First-principles data

wurtzite gallium(III) nitride, pair made of Li at the Ga position and In at the Ga position, charge 0, spin 1, about C1 symmetry, nucleus: Ga with 4 N at 1.93 to 1.95 Å, 3.32 Å from the atom with the most spin; HSE06 (remark: the isotropic part lacks core polarization); principal ⁶⁹Ga hyperfine value (smallest in size) -48.3 MHz; principal ⁶⁹Ga hyperfine value (middle in size) -49.6 MHz; principal ⁶⁹Ga hyperfine value (largest in size) -51.0 MHz